## GeVCSn [P3m1, #156]
rev-vdW-DF2 results
near-Fermi-level density of states (DOS, window half-width ≈ 0.2 eV): 0.576 states/eV per atom

## full-Heusler LiIrGa₂
GGA-PBEsol results
heat of formation: -0.5 eV per atom